Calculated properties

1. AgFeSnSe4 [Imma], -1% biaxial strain in the (001) plane: HSEsol net moment 0.14 μB/atom
2. cubic chromium gold selenide (Cr<sub>2</sub>AuSe<sub>4</sub>) [#227], spins parallel: r2SCAN+SOC net moment 0.78 μB/atom
3. orthorhombic MnFe<sub>3</sub>Pt<sub>3</sub>Ni intermetallic [#25]: r²SCAN net moment 1.84 μB/atom
4. rhombohedral Eu<sub>4</sub>MgIn<sub>3</sub> intermetallic [#166], on the lattice of Ca4MgIn3: GGA-PBEsol net moment 3.52 μB/atom